Calculated properties

Q: What does HSE06 give for ErMoO4Cl [C2/m] (remark: 4f levels left out)?
A: The calculated minimum direct band gap is 4.13 eV.

Q: What does HSE06 give for C26H36N2O2 [P-1]?
A: The calculated minimum direct band gap is 4.68 eV and the calculated E_gap with SO coupling is 4.63 eV.

Task: estimate the HSE06 result for FeGeSbO6 [P-31c].
Answer: calculated minimum direct band gap 3.52 eV and calculated E_gap with SO coupling 3.51 eV

Task: estimate the HSE06 result for C3H5ClN2O [P21/c].
Answer: calculated minimum direct band gap 5.86 eV and calculated E_gap with SO coupling 5.67 eV

Q: What does r2SCAN give for LaIrH6 [R-3m]?
A: The calculated minimum direct band gap is 2.75 eV and the calculated E_gap with SO coupling is 2.28 eV.

Task: estimate the HSE06 result for Er2ZrS5 [Pnma] (remark: 4f levels left out).
Answer: calculated minimum direct band gap 2.07 eV

Q: What does HSE06 give for Li2TlCuCl4 (lithium thallium copper chloride) [Cmcm]?
A: The calculated minimum direct band gap is 3.63 eV, the calculated E_gap with SO coupling is 2.76 eV and the calculated smallest same-k valence-to-conduction gap with SOC is 3.39 eV.

Q: What does HSE06 give for kalistrontite (potassium strontium sulfate)?
A: The calculated minimum direct band gap is 7.92 eV and the calculated E_gap with SO coupling is 7.92 eV.

Task: estimate the HSE06 result for Ba4TiP4 (barium titanium phosphide) [P-43n].
Answer: calculated minimum direct band gap 1.68 eV and calculated E_gap with SO coupling 1.66 eV

Q: What does HSE06 give for Na2BeGeCl6 [R3]?
A: The calculated minimum direct band gap is 5.30 eV and the calculated E_gap with SO coupling is 5.21 eV.

Q: What does HSE06 give for C7H8BrCuNO [P-1]?
A: The calculated minimum direct band gap is 3.51 eV.

Q: What does HSE06 give for Zn2V2O7 [P-1]?
A: The calculated minimum direct band gap is 3.80 eV and the calculated E_gap with SO coupling is 3.67 eV.

Task: estimate the r²SCAN+U result for Fe3Pa(BO3)4 [P1].
Answer: calculated minimum direct band gap 0.76 eV and calculated E_gap with SO coupling 0.53 eV

Task: estimate the HSE06 result for Cd3(C4O4)2(OH)2 [C2/m].
Answer: calculated minimum direct band gap 3.33 eV and calculated E_gap with SO coupling 3.33 eV

Task: estimate the HSE06 result for Fr2TlMo3F12 (francium thallium molybdenum fluoride) [R-3m].
Answer: calculated minimum direct band gap 3.39 eV

Task: estimate the HSE06 result for PuSe2IBr [P-1].
Answer: calculated minimum direct band gap 0.92 eV